Within r2SCAN meta-GGA, a thin film exposing the (100) face of Ta$_4$Rh$_5$ (about 8 Å thick ({110} on the underlying cubic axes), with Cu for the outermost Rh) is found to have a density of states within about 0.2 eV of the Fermi energy of 0.701 states/eV per atom. Pd$_2$SnP(001) in Pnma, orthorhombic (13.6 Å film) was studied in DFT (PBEsol), where its surface formation energy equals 1.43 J m-2. Fr$_2$Zn$_2$Te$_3$ in C2/m, monoclinic was studied in r2SCAN meta-GGA (remark: doubtful), where its directional harmonic mean hole mass ⟨1/m$_h$*⟩⁻¹ equals 0.922 mₑ. Within DFT (PBEsol), a neutral Cu antisite on the Ag site (Cu$_{\mathrm{Ag}}$) in MgAgCu$_2$ in I$\bar{4}$m2, tetragonal (32-atom cell) is found to have a density of states within about 0.4 eV of the Fermi energy of 0.299 states/eV per atom.